DFT results

uncovered (110) face of molybdenum, surface Mo atom (bonded to H and 10 Mo, and to C and Ga of the adsorbate; 0.2 Å above the adsorbate-free surface's top heavy atom) beside reacted GaEt3 (split into C4H10Ga (on Mo) and C2H5 (on Mo)), surface coverage 0.89 nm⁻² / r²SCAN on r²SCAN+rVV10 geometries (remark: other products may be lower) / atoms-in-molecules (AIM) charge on Mo in the ground state 0.24 e / net Bader charge of the core-ionized molybdenum atom, core-hole charge included -0.20 e